monoclinic (P21/c) ZrO2 with N on 3.12% of the anion sites and compensating vacancies on 1.56% of the O sites, clamped to the polar phase's (001) plane at +2% biaxial strain, in its own lowest orientation, Zr32O61N2 cell by r2SCAN+rVV10 → mean in-plane stress (positive if tensile) -0.1 GPa